Q: What does HSE06 on r2SCAN geometries give for an O atom (bonded to 2 In and 1 Ga; 3.48 Å from the defect) at interstitial H (charge -1; as H on metal; nearest metals In at 1.8 Å, In at 2.0 Å, In at 3.3 Å, Zn at 3.4 Å and Ga at 3.4 Å) in low-density amorphous InGaZnO4 (5.53 g/cm³) (remark: such values missed their lab check; a learned potential made the glass; usually not the lowest form at this charge)?
A: The electric quadrupole coupling constant C_Q of the O-17 nucleus is 5.24 MHz.